Calculated properties

rev-vdW-DF2 predicts that the band of the Hf-O stretch of O bonded to Hf and Zn (mixed with the Zn-O stretch of O bonded to Hf and Zn; Si-O stretch of OH bonded to Si; one mode per cell) at the reacting site after the step Zn-O-H* + HfCl4 → Zn-O-HfCl3* + HCl (earlier: ZnMe2 binds at O-H and loses Me as CH4, then H2O replaces the grafted group's Me with OH, releasing CH4) on α-cristobalite SiO2(101) with 4.9 single silanols per nm² (1.6 nm² cell) (remark: the product may have lower forms) has a mean length of the bonds involved in the stretch of 1.860 Å.

r²SCAN ΔSCF gives chlorine incorporated on the oxygen sublattice adjacent to chlorine incorporated on the oxygen sublattice (Cl_O–Cl_O) in cuprite dicopper oxide (charge -2, atom: Cl with 6 Cu at 2.35 to 2.88 Å and 1 O at 2.86 Å, part of the defect) (remark: such values missed their lab check, which had only other elements) a Cl 2p XPS chemical shift vs. Cl on the O site (q = +1) of -4.38 eV, an initial-state contribution to the Cl 2p core-level shift relative to substitutional Cl on the O site in charge state +1 of -4.34 eV and a final-state contribution to the Cl 2p core-level shift relative to Cl on the O site in charge state +1 of -0.04 eV.

r²SCAN ΔSCF on r²SCAN+rVV10 geometries gives a Cl atom (in Cl2Ti; bonded to Ti; accepting an H bond from N; one of 2 alike) of the adsorbed product of the step N-TiCl3* + H → N-TiCl2* + HCl (earlier: TiCl4 binds at N-H and loses Cl as HCl) on TiN(111) slab capped by a complete layer of NH in place of the next N plane (surface coverage 1.08 nm⁻²) (remark: not checked against measurements; an idealized termination; the product may have lower forms) a Cl 2p3/2 binding energy shift relative to Cl bonded to Ti in gas-phase TiCl4 (work function of the adsorbate-free surface added) of -5.22 eV, a Cl 2p3/2 BE shift, initial-state part (adsorbate-free surface WF added, reference: Cl bonded to Ti in gas-phase TiCl4) of -3.51 eV and a Cl 2p3/2 BE shift due to final-state effects, referenced to Cl bound to Ti in TiCl4 vapor (WF of the adsorbate-free surface added to the BE) of -1.71 eV.

r²SCAN with half a core hole gives an O atom (neighbours Ga at 1.83 Å (which has 4 O), Ga at 1.85 Å (4 O), In at 2.53 Å (6 O); 2.79 Å from the defect) at an O vacancy (charge +2; the missing O was bonded to 1 In and 3 Ga; nearest metals Ga at 1.8 Å, Ga at 2.3 Å, In at 2.8 Å, Ga at 3.2 Å and Ga at 3.5 Å) in amorphous In-Ga oxide (In:Ga = 1:2) (1 eV broadening, energy scale calibrated to ZnO's measured peak) (remark: not checked against measurements; a learned potential made the glass) a X-ray absorption cross-section σ at O K-edge peak 1 of 3 of 0.82 Mb, a X-ray absorption cross-section σ at the 2nd of 3 O K-edge peaks of 1.10 Mb and a maximum cross-section of the 3rd of 3 peaks in the O K-edge absorption spectrum of 0.82 Mb.

r²SCAN+rVV10 predicts that the reaction Si-H* + ZnEt2 → Si-ZnEt* + C2H6 (ligand exchange on a hydrogen-ended surface) on 4H-SiC(0001), with one H on each top Si atom (0.98 nm² cell) (remark: on the hexagonally stacked one of this polytype's two terraces) has a slab HOMO energy vs. vacuum after reaction (any gas-phase product removed) of -5.80 eV, an E_LUMO − E_vac of the slab after reaction, with any gaseous byproduct removed of -3.21 eV and a shift in the cell's dipole toward the vacuum after the step and purge of any gaseous product, referenced to the pre-step surface of 0.04 e Å.

harmonic transition-state theory on optB88-vdW//rev-vdW-DF2 gives the reaction Al(C2H5)3* → Al(C2H5)2* + C2H5* on Al/Sc-terminated Al3Sc(111) precovered with 2.5 Me-amd per nm² (2.03 nm² cell, Me-amd: N,N'-dimethylacetamidinate) (remark: the same calculation in rev-vdW-DF2 missed its lab check on clean surfaces' barriers; the layer rearranges into a higher form than its reference, and a lower one may exist; may be too fast, as any rise to the separated fragments isn't counted) a log₁₀ of the forward rate constant kf (s⁻¹) at 200 °C of 3.5, a log₁₀ of the forward rate constant kf (s⁻¹) at 300 °C of 5.1, a log₁₀ of the forward rate constant kf (s⁻¹) at 400 °C of 6.3 and a log10 of the reactive sticking probability at 300 °C, assuming no blocking by the layer of -5.4.

rev-vdW-DF2 gives the band of the less bonded N-H stretch of hydrogen-bonded NH2 bonded to Hf and Si (one mode per cell) at the reacting site after the step N-HfCl3* + NH3 → N-HfCl2(NH2)* + HCl (earlier: HfCl4 binds at N-H and loses Cl as HCl) on β-phase Si3N4 (0001) surface with areal densities of 6.0 NH2/nm² and 6.0 NH/nm² (1.5 nm² per periodic cell) (remark: not checked against measurements; the product may have lower forms) an IR intensity per cell with the field normal to the surface of 10 km/mol.

HISS gives interstitial W in monoclinic HfO2 (P21/c) (net spin 1 μB at charge +1 and 0 μB at charge 0) (remark: the spin is unsure; this method missed its lab check) a (+/0) level relative to the valence band maximum of 5.27 eV and a (+/0) level's depth below the conduction band minimum of 1.31 eV.

a mean-field microkinetic model on RPBE//rev-vdW-DF2 (worse than guessing on published processes) predicts that Rh deposition on a Rh(100) substrate by thermal ALD with sequential CpRh(η2-C2H4)2 and NH3 exposures (doses: 10 Pa for 2 s then 100 Pa for 10 s, with 5 s purges) (remark: this model missed its lab check; the precursor already loosens a ligand as it lands; the model has no sink for the precursor's carbon, so any that stays limits growth; saturation is unsure, as dense layers rebuild the surface; no growth of Rh, with solid C favoured; that may be false, as this functional puts deposition too far uphill) has a net Rh GPC at 100 °C of 0.00 atoms/nm², a net Rh GPC at 200 °C of 0.00 atoms/nm², a net Rh GPC at 300 °C of 0.00 atoms/nm² and a net Rh GPC at 400 °C of 0.00 atoms/nm².

LAK on r²SCAN geometries gives a metal with a share of the trapped electrons at an O vacancy holding one H (charge -1; with two electrons trapped on metals) in non-crystalline In–Ga–Zn oxide with [In]:[Ga]:[Zn] = 10:1:1 (remark: such values missed their lab check; a learned potential made the glass; most sites may ionize in a larger cell; some sites aren't minima in HSE06; some sites include a lasting rearrangement of the glass; most sites are probably less stable than at charge +1) a ⁷¹Ga QCC magnitude (C_Q), avg. of 7 sites where the metal is Ga of 21.3 MHz, a magnitude of the weakest ⁷¹Ga NMR quadrupolar coupling C_Q among 7 such Ga sites of 12.6 MHz, a greatest absolute value of e²qQ/h (C_Q) for ⁷¹Ga among 7 such sites occupied by gallium of 53.3 MHz and a 1σ site-to-site scatter of the unsigned ⁷¹Ga quadrupole coupling C_Q (e²qQ/h) for 7 sites where the atom in question is Ga of 14.4 MHz.

HSE06 + transition-state theory with r²SCAN prefactors gives amorphous indium gallium zinc oxide (In:Ga:Zn = 2:1:1 in atomic ratio) with interstitial hydrogen (number of atoms: 171, sample index: 7) (remark: a learned potential made the glass; the activation energy is too high, to judge by measurements) a base-10 logarithm of the defect diffusivity in cm²/s at 100 °C in the +1 charge state of -16.3.

HSE06 on r²SCAN geometries gives a Zn atom (bonded to 4 O; 3.96 Å from the defect) at interstitial H (charge -1; as a hydroxyl; nearest metals In at 2.5 Å, Zn at 2.5 Å, Zn at 2.6 Å, Zn at 2.6 Å and Zn at 2.7 Å) in amorphous In-Zn mixed oxide with a molar In-to-Zn ratio of 1:3 (remark: such values missed their lab check; a learned potential made the glass; it may ionize in a larger cell; metals trap two of the electrons, and in HSE06 such forms are almost never as stable as charge +1; includes a lasting rearrangement of the glass) a ⁶⁷Zn quadrupolar coupling constant C_Q of 31.5 MHz.

HSE06 gives Ga_As near the interface of pseudomorphic In0.5Ga0.5As on InP(001) (In0.5Ga0.5As side of interface 1, d = 6.7 Å, NN = 2 Ga + 2 In) (remark: one site in one model; shallow levels aren't counted) a stable charge state q at EF = EV (In0.5Ga0.5As) of 0.00 e and a stable defect charge state at EF = EC of In0.5Ga0.5As of -1 e.

rev-vdW-DF2 gives an ordered monolayer of the carboxylic acid C7H5F9O2 (R-COOH → RCOO* + ½ H2, R = 1H,1H,2H,2H-perfluorohexyl) on Ni(111) (clean surface) (grafting density 2.4 molecules/nm², 1 per simulation cell) (remark: this kind of calculation missed its lab check) a height of the monolayer's topmost atom above that of the uncoated surface, excluding hydrogen atoms of 7.4 Å.

r2SCAN predicts that Si solute atom in the Σ9 (114)/[1-10] symmetric tilt GB of face-centred cubic Cu (solute coverage of one atom per 1.08 nm²) (remark: only its sign was checked against measurements) has a ΔW_sep per solute atom (Rice-Wang), as-cleaved solute site, negative for embrittlement of -0.22 eV and a ΔW_sep per unit area, no solute redistribution after cleavage of -0.03 J/m^2.

r2SCAN predicts that an O atom (bonded to 1 In and 2 Zn at 1.82 to 2.12 Å) in non-crystalline In–Ga–Zn oxide with [In]:[Ga]:[Zn] = 1:3:2 (quenched, defect-free, sample ID 8) (remark: such values missed their lab check; a learned potential made the glass) has a nuclear quadrupole coupling constant C_Q of ¹⁷O of -2.57 MHz and an asymmetry parameter η of the electric field gradient tensor of 0.75.

rev-vdW-DF2 predicts that a 3-atom Bi cluster on hydroxylated α-Al2O3(0001), with 15.3 bridging OH per nm² (lowest form found, unreacted with the surface) (remark: the same calculation in r2SCAN+rVV10 missed its lab check; the flat form isn't level) has an Eb = [n E_adatom/slab − E_cluster/slab − (n − 1) E_slab]/n of 1.51 eV, a detachment energy of one atom to an isolated adatom of 2.07 eV and an energy released per atom on forming the adsorbed cluster from free gas-phase atoms (positive if exothermic) of 2.04 eV.

r2SCAN predicts that an O vacancy with added F near the interface of Al2O3 on In0.5Ga0.5As(001) terminated by As (in amorphous Al2O3, 1.8 Å from interface 1, where the upper (001) face of In0.5Ga0.5As, terminated by As, meets Al2O3) (remark: one site in one model; shallow levels aren't counted) has a sole stable charge state within the In0.5Ga0.5As band gap of 1 e.

HSE06 ΔSCF gives a Si atom (bonded to 1 H at 1.48 Å, 1 O at 1.76 Å and 2 Si at 2.33 to 2.34 Å; bonded to the added H; 0.9 Å into the Si from the interface) at interstitial H (charge +1; 0.1 Å into the amorphous SiO2 from the interface) in a stack of Si(110) with an overlayer of SiO2 (remark: atoms' shifts narrowly missed their lab check; one small model of the interface; atoms move off their sites; the frozen core made Si's shifts 12% too large in test molecules) a BE(Si 2p) − mean BE(Si 2p inside defect-free Si) of 1.80 eV.

dielectric-dependent r²SCAN hybrid on r²SCAN geometries gives substitutional S on the N site at a mixed-type threading dislocation with b = a + c in aluminium nitride (AlN) (P63mc) (1/3⟨11-23⟩ dislocation on (1-100), line parallel to [0001], energetically preferred core among those found, defect–defect distance along the line 10.0 Å) (remark: the same calculation in r2SCAN missed its lab check in Si; the core shifts or is rebuilt, so it depends on the defects' spacing; may not be converged with the cell's size) a segregation energy from the bulk (charge state +1) to the dislocation core (charge state 0), Fermi level at mid-gap, sign chosen so that positive means attraction of 2.71 eV.

PBEsol predicts that interstitial Zn in wurtzite BeO (P63mc) (in the lowest form on its migration path) (remark: a rival form or path lies close; not checked against measurements) has a defect relaxation volume for q = 0 of 20.8 Å^3.

PBE0-D3(BJ)/SMD//B3LYP-D4 gives the aqueous oxidation of the Ge-Ge bond of GeH3-GeH3 (a cluster model of germanium) by H2O2 with F⁻ (extra explicit H2O: 3, etchant: 1 M and preassociated, oxidation: single-step) (remark: this method missed its lab check; ωB97M-V's barriers for Ge and SiGe are far above those from measured etch rates) a Gibbs free energy barrier at 25 °C (largest rise from the reactants or any preceding minimum) of 152.7 kJ/mol and a base-10 logarithm of the per-bond Eyring rate in s⁻¹ at 25 °C and a pre-associated etchant concentration of 1 mol L⁻¹ of -14.0.

PBEsol ΔSCF on HSE06 geometries gives an N atom (bonded to 3 Ga at 1.85 Å; 2.1 Å from the defect's centre; 3.5 Å into the GaN from the interface at the N face (000-1) of GaN) at a Ga vacancy (charge -2; spin moment 1 μB; 4.2 Å into the GaN from the interface at the N face (000-1) of GaN) in a stack of Al2O3 on (0001)-oriented GaN (remark: atoms' shifts narrowly missed their lab check; one small model of the interface; the glass has partly ordered; the mean of any spin-split line) a N 1s binding energy shift referenced to the average in the interior of defect-free GaN of -2.03 eV.

HSE06 gives gallium incorporated on the indium sublattice adjacent to gallium incorporated on the indium sublattice (Ga_In–Ga_In) in bixbyite indium sesquioxide (Ia-3) (charge +1, spin 1/2, on the In site with 6 O at a mean 2.18 Å and the In site with 6 O at a mean 2.19 Å, about C1 symmetry, nucleus: Ga with 6 O at 1.97 to 2.09 Å, part of the defect, 2.08 Å from the atom with the most spin) (remark: the isotropic part lacks core polarization) a principal value of A(⁶⁹Ga) closest to zero of -52.0 MHz, a ⁶⁹Ga principal hyperfine coupling constant (second largest in magnitude) of -53.7 MHz and a ⁶⁹Ga principal hyperfine coupling constant (largest in magnitude) of -54.7 MHz.

r2SCAN predicts that an O atom (bonded to 2 Ga and 1 Zn; 2.90 Å from the defect) at an O vacancy (charge +2; the missing O was bonded to 2 Ga and 1 Zn; nearest metals Zn at 2.5 Å, Ga at 2.9 Å, Ga at 2.9 Å, Zn at 2.9 Å and Ga at 3.1 Å) in amorphous Ga-Zn mixed oxide with a molar Ga-to-Zn ratio of 1:1 (remark: not checked against measurements; a learned potential made the glass; includes a lasting rearrangement of the glass; without the cell's charged background, about 0.2 eV higher per unit of positive charge; with the core hole its sign may differ) has an initial-state O 1s binding energy relative to the average for oxygen in the defect-free film of -0.17 eV and an initial-state O 1s core-level binding energy shift relative to the same atom in the defect-free structure of -0.04 eV.

LDA predicts that antipolar orthorhombic (Pbca) Hf0.5Zr0.5O2 with Ca on 6.25% of the cation sites and compensating vacancies on 3.12% of the O sites (clamped to the polar phase's (001) plane at -2% biaxial strain, in its own lowest orientation, one quasi-random Hf15Zr15Ca2O62 cell) (remark: not checked against measurements) has a smallest pseudocubic lattice constant of 4.902 Å, a median of the three pseudocubic lattice parameters of 5.097 Å and a longest pseudocubic lattice constant of 5.222 Å.

ωB97M-V//ωB97X-D3(BJ) gives gaseous SbMePh (name: methyl(phenyl)antimony) (remark: not checked against measurements) an adiabatic electron affinity of 1.21 eV.

optB88-vdW//rev-vdW-DF2 predicts that the reaction CoCp(CO)2(g) + 5/2 HCHO(g) → Co(s) + 5/2 C2H2(g) + 9/2 CO(g) + 5/2 H2(g) (remark: this method missed its lab check, putting depositions too far uphill) has a reaction energy (electronic) of 7.69 eV, a reaction free energy at 200 °C with each gas at 1 bar of 2.80 eV, a reaction free energy at 300 °C with each gas at 1 bar of 1.94 eV and a reaction free energy at 400 °C with each gas at 1 bar of 1.07 eV.

rev-vdW-DF2//r²SCAN+rVV10 predicts that the reaction Y* + 3 F* + 3 H(Me2amd)(g) → Y vacancy + Y(Me2amd)3(g) + 3 HF(g) (Me2amd = N,N'-dimethylacetamidinate) at a top Y atom (originally bonded to 8 F) on YF3(010) slab (1.66 nm² slab cell) (remark: r2SCAN+rVV10 missed its lab check on which materials etch) has a net reaction energy per atom removed of 6.73 eV.

PBEsol on HSE06 geometries gives fluorine incorporated on the oxygen sublattice adjacent to silicon on the hafnium site (F_O–Si_Hf) in zircon-type hafnium orthosilicate (charge 0, spin 1/2, about C1 symmetry, nucleus: O with 2 Si at 1.67 to 1.75 Å and 1 Hf at 2.25 Å, 1.75 Å from the atom with the most spin) an isotropic hyperfine interaction with the oxygen-17 nucleus of -18.3 MHz, an anisotropic ¹⁷O hyperfine coupling constant b (A∥ = a + 2b) of -5.90 MHz, a ¹⁷O quadrupole coupling constant of 4.18 MHz and a spin-up minus spin-down electron count in the atom's Voronoi cell of 0.034 electrons.

PBEsol predicts that random substitution of titanium by chromium in titanium disilicide (TiSi2) (Fddd) (9% of Ti sites, equivalent to 2.9 per 100 total lattice sites) has a shortest Cr–Cr distance of 3.18 Å, a shortest Cr–Ti distance of 3.13 Å, a shortest Cr–Si distance of 2.46 Å, a shortest Ti–Ti distance of 3.11 Å, a shortest Ti–Si distance of 2.50 Å and a shortest Si–Si distance of 2.46 Å.

HSE06 predicts that F on O's site next to interstitial H in ZrSiO4 (I41/amd) (charge +1, spin 1/2, about C1 symmetry, nucleus: O with 1 Si at 1.61 Å and 2 Zr at 2.21 to 2.23 Å, 2.21 Å from the atom with the most spin) (remark: this charge is never the stable one) has an isotropic hyperfine interaction with the oxygen-17 nucleus of 2.68 MHz, an anisotropic ¹⁷O hyperfine coupling constant b (A∥ = a + 2b) of -1.99 MHz, a spin-up minus spin-down electron count in the atom's Voronoi cell of 0.039 electrons and a p-orbital spin population in the atom's PAW sphere of 0.003 electrons.